Co2Cu2Al (space group Imm2), -1% uniaxial strain along [100] / optB88-vdW / density of states N(E) averaged over approximately E$_{F}$ ± 0.2 eV: 0.661 states/eV per atom / electron spin polarization in an energy window around E$_{F}$: -36.39 % / highest spin moment of any atom: 1.395 Bohr magnetons
21R-carborundum, under biaxial strain of -0.8% in the (10-10) plane / GFN1-xTB (tight binding) / average electron effective mass: 0.57 mₑ; vs experiment: unstrained SiC (α, P63mc): electron mass 0.6 m_e (averaged effective mass)
AsMnRu (space group P-62m, #189) / DFT (PBEsol) / density of states N(E) averaged over approximately E$_{F}$ ± 0.2 eV: 0.494 states/eV per atom / electron spin polarization in an energy window around E$_{F}$: -35.06 % / highest spin moment of any atom: 3.521 Bohr magnetons
InN$_{7}$Sc$_{6}$ (space group R-3m, #166) / revTPSS / calculated electronic band gap: 0.2 eV
HfN$_{3}$TiV (space group I4mm, #107), under biaxial strain of +1.2% in the (001) plane / MACE-MPA-0 (machine-learned potential) / E$_{strained}$ − E$_{unstrained}$: 4.665 meV/atom / mean in-plane stress σ$_{∥}$ (positive = tensile): 5.805 GPa
AlB2-type yttrium diboride, +2% biaxial strain parallel to (0001), zero out-of-plane strain / PET-MAD-S 1.6 (machine-learned potential) / lowest Γ-point phonon frequency excluding acoustic modes (imaginary reported as negative): 319.6 cm-1
SSeTa (space group P-6m2, #187) / optB88-vdW / density of states N(E) averaged over approximately E$_{F}$ ± 0.2 eV: 0.805 states/eV per atom
AsIn$_{2}$SbSeTe$_{5}$ (space group Pm, #6), under biaxial strain of -2% in the (001) plane / PBE+D3(BJ) / lattice constant a: 7.043 Å / unit-cell parameter b: 4.082 Å / cell length c: 10.09 Å / density: 6.725 g/cm³ / nearest-neighbor distance averaged over all atoms: 2.870 Å / distance from tellurium to the closest atom in its first coordination shell: 2.763 Å